DFT results

compound; symmetry; method; result
CuAgHgGeS₄; I4̄; PET-OMat-S (machine-learned potential); "isotropic aggregate VS 1.998 km/s; elastic Debye temperature θD 238.4 K"
Zr4Cd; I4/mmm; HSE06; E_form -0.04 eV/atom